{"compound": "ScAl", "space_group": "Pm-3m", "system": "Sc_Al–Al_i complex, lowest such form found", "method": "RPBE + dilute-defect thermodynamics with r²SCAN vibrations", "remark": "not checked against measurements", "log₁₀ of the thermal-equilibrium defect concentration per lattice site at 400 °C at exact stoichiometry": -21.6, "log10 of the equilibrium defect concentration per lattice site at 400 °C with 0.2 at.% excess Al": -23.1, "log10 of the equilibrium defect concentration per lattice site at 400 °C with 0.2 at.% excess Sc": -20.3}
{"compound": "CoSi (cobalt monosilicide)", "space_group": "P2_13", "system": "Si vacancy", "method": "r²SCAN + dilute-defect thermodynamics with r²SCAN vibrations", "remark": "this method missed its lab check on diffusion in compounds; the vibrations' electronic state is unsure", "log₁₀ of the thermal-equilibrium defect concentration per lattice site at 400 °C at exact stoichiometry": -9.8, "log10 of the equilibrium defect concentration per lattice site at 400 °C with 0.2 at.% excess Co": -7.2, "log10 of the equilibrium defect concentration per lattice site at 400 °C with 0.2 at.% excess Si": -15.1}
{"compound": "Cu3Al", "space_group": "Pmmn", "system": "Al on Cu's site, site of multiplicity 2 and symmetry mm2, with the a axis shorter than b", "method": "r²SCAN + dilute-defect thermodynamics with r²SCAN vibrations", "remark": "not checked against measurements", "log₁₀ of the thermal-equilibrium defect concentration per lattice site at 400 °C at exact stoichiometry": -3.6, "log10 of the equilibrium defect concentration per lattice site at 400 °C with 0.2 at.% excess Al": -3.2, "log10 of the equilibrium defect concentration per lattice site at 400 °C with 0.2 at.% excess Cu": -4.0}
{"compound": "NiSi2 (nickel disilicide)", "space_group": "Fm-3m", "system": "antisite Ni on the Si sublattice", "method": "RPBE + dilute-defect thermodynamics with r²SCAN vibrations", "remark": "not checked against measurements; which defect holds an off-stoichiometry is unsure", "log₁₀ of the thermal-equilibrium defect concentration per lattice site at 400 °C at exact stoichiometry": -5.6, "log10 of the equilibrium defect concentration per lattice site at 400 °C with 0.2 at.% excess Ni": -2.7, "log10 of the equilibrium defect concentration per lattice site at 400 °C with 0.2 at.% excess Si": -9.6}